First-principles data

gaseous InMeEt, name: ethyl(methyl)indium / ωB97M-V without VV10//ωB97X-D3(BJ) (remark: not checked against measurements) / mean static electronic polarizability: 13.5 Å³
gaseous InCl3(PH3), name: trichloro(phosphine)indium / ωB97M-V without VV10//ωB97X-D3(BJ) (remark: not checked against measurements) / mean static electronic polarizability: 15.8 Å³
gaseous CH2BrI, name: bromoiodomethane / ωB97M-V without VV10//ωB97X-D3(BJ) (remark: not checked against measurements) / mean static electronic polarizability: 10.5 Å³
gaseous ZnCl(NC4H8), name: chloro(pyrrolidino)zinc / ωB97M-V without VV10//ωB97X-D3(BJ) (remark: not checked against measurements) / mean static electronic polarizability: 14.0 Å³
gaseous AsOI2, name: diiodooxoarsenic / ωB97M-V without VV10//ωB97X-D3(BJ) (remark: not checked against measurements) / mean static electronic polarizability: 17.0 Å³
gaseous WF(OH), name: fluoro(hydroxo)tungsten / ωB97M-V without VV10//ωB97X-D3(BJ) (remark: not checked against measurements; a ground state's spin is unsure) / mean static electronic polarizability: 8.39 Å³
gaseous Sn(O)Me, name: methyloxotin / ωB97M-V without VV10//ωB97X-D3(BJ) (remark: not checked against measurements) / mean static electronic polarizability: 9.99 Å³
gaseous ZrCl(NH2), name: amidochlorozirconium / ωB97M-V without VV10//ωB97X-D3(BJ) (remark: not checked against measurements; a ground state's spin is unsure) / mean static electronic polarizability: 14.7 Å³